Calculated properties

When orthorhombic Cu₂AlBr₆ in Ibam is calculated with HSE, the maximum magnitude of the atomic-sphere moment μ(Cu) is 0.52 Bohr magnetons. We ran r²SCAN on the 197Au Mössbauer spectrum of SrMg2PtAu in I4mm and found that its Mössbauer quadrupole splitting of gold is -2.81 mm/s, its electric field gradient V_zz at Au is -26.4 ×10²¹ V/m² and its (V_xx − V_yy)/V_zz at the Au site is 0.00. When SrIr6SiAs3 in P-6m2 is calculated with r²SCAN, the Pugh's ductility index (B/G) is 3.97. We ran r2SCAN+rVV10 shifted to the HSE06 gap on TlReOCl4 in C2/m and found that its direct absorption coefficient at 589 nm is 25 per μm. When an aluminum antisite on the titanium site in monoclinic Al₄TiO₈ in C2/m (in the growth that favours it most) is calculated with r2SCAN with HSE06 band edges (remark: further charges may be stable), the formation energy for E_F in the middle of the band gap is 0.74 eV. We ran r²SCAN on HfFeIr in Imma and found that its electric field gradient V_zz at Ir is -20.6 ×10²¹ V/m², its (V_xx − V_yy)/V_zz at the Ir site is 0.03, its Ir NQCC (absolute value) is 406 MHz and its highest Ir NQR frequency is 203 MHz. We ran r²SCAN on cubic PdHg in P2₁3 and found that its electric field gradient V_zz at Hg is -15.5 ×10²¹ V/m² and its (V_xx − V_yy)/V_zz at the Hg site is 0.00. When monoclinic B₄C(010) contacted by cubic TiTc(100) is calculated with r2SCAN+rVV10 with HSE06 band edges (remark: this method failed a lab check: a barrier's change between two metals on one substrate), the Schottky barrier Φ_n is 2.35 eV and the Schottky barrier Φ_p is 1.43 eV. When monoclinic Zn₂Sn₂SbP₃ in C2 is calculated with r2SCAN+rVV10 and r2SCAN, the polaron effective mass m_p* (holes) is 0.25 m₀. We ran r2SCAN with HSE06 band edges on manganese on the zinc site in orthorhombic ordered Cd₀.₇₅Zn₀.₂₅O in Pmn2₁ (remark: further charges may be stable) and found that its zero-phonon energy for electron capture at a centre of charge +3 is 0.68 eV. When tungsten on the tantalum site in monoclinic LaTa₃O₉ in C2/m (site 4i at 0.25 0 0.73, in the growth that favours it most) is calculated with r2SCAN with HSE06 band edges (remark: further charges may be stable), the formation energy for E_F in the middle of the band gap is -1.06 eV. We ran r2SCAN + SOC on Hf2Ti3Fe2 in C2/m and found that its MAE density is 0.18 MJ/m³ and its magnetocrystalline anisotropy (MCA) is 0.065 meV per magnetic atom.